Calculated properties

ZrV2Te6 (space group C2/m) | r2SCAN+rVV10 | Zr 4d PDOS at E_F (states/eV/Zr atom) 0.28 | V 3d PDOS at E_F (states/eV/V atom) 1.01 | Te 5s PDOS at E_F (states/eV/Te atom) 0.011 | Te 5p PDOS at E_F (states/eV/Te atom) 0.35
monoclinic Ga2CuSe3Br (space group Cm) | HSE06 hybrid DFT | calculated E_g 1.67 eV
tetragonal NbMnSr2O6 (space group I4/m) | r2SCAN+U | occupation n_3d per Mn atom 4.9 | band center ε_3d − E_VBM of occupied Mn states -4.40 eV | occupation n_4d per Nb atom 2.6 | band center ε_4d − E_VBM of occupied Nb states -5.25 eV | occupation n_2p per O atom 5.1 | band center ε_2p − E_VBM of occupied O states -3.74 eV
K2UZr2Se6 (space group C2/m) | r2SCAN+rVV10 | electronic density of states N(E_F) with SO coupling 0.36 per eV per atom
monoclinic PbTcP2O8 (space group C2/m) | r2SCAN meta-GGA | energy above the ground-state hull 0.0 meV per atom | cohesive energy per atom 5.31 eV per atom | D_calc 5.17 g/cm3 | formation energy with SOC -2.062 eV per atom
LaTiPO (space group P4/nmm) | r2SCAN meta-GGA | La 5d PDOS at E_F (states/eV/La atom) 0.19 | La 4f PDOS at E_F (states/eV/La atom) 0.046 | Ti 3d PDOS at E_F (states/eV/Ti atom) 1.40 | P 3p PDOS at E_F (states/eV/P atom) 0.15 | O 2p PDOS at E_F (states/eV/O atom) 0.030
rhombohedral InMg16Ba2 (space group R3m) | r2SCAN meta-GGA | average volume per atom 26.4 A^3/atom
K2FeBr4 (space group P-1) | r2SCAN+U+rVV10 | occupation n_3p per K atom 6.0 | band center ε_3p − E_VBM of occupied K states -12.67 eV | occupation n_3d per Fe atom 6.2 | band center ε_3d − E_VBM of occupied Fe states -3.66 eV | occupation n_4p per Br atom 5.7 | band center ε_4p − E_VBM of occupied Br states -1.91 eV
monoclinic Al8Ga2Pd (space group C2/m) | r2SCAN meta-GGA | unscreened Drude plasma frequency ħω_p 8.19 eV | minimum unscreened ħω_p over polarizations 7.57 eV | lowest volume plasmon energy E_p 15.41 eV | plasmonic figure of merit −ε′/ε″ at 633 nm 1.2 | solar-weighted absorptance of an optically thick sample 15 % | VLT (10 nm film) 10 %
trigonal SnIr3Mg2 (space group P-3m1) | r2SCAN meta-GGA | plasma frequency ω_p 5.80 eV | v_F,rms 10.2 ×10⁵ m/s | bulk resistivity × electron mean free path 15.3 ×10⁻¹⁶ Ω m² | smallest intraband plasma frequency 5.45 eV | maximum Drude plasma frequency 5.96 eV | resistivity × MFP along the best axis 14.4 ×10⁻¹⁶ Ω m²
Ag2PdF5 (space group Immm) | HSE06 hybrid DFT | calculated minimum direct band gap 2.42 eV
monoclinic Ru2TiSr6O12 (space group C2/m) | r2SCAN meta-GGA | unsigned quadrupole coupling constant (QCC) of Ru 133 MHz | highest Ru NQR frequency 39.3 MHz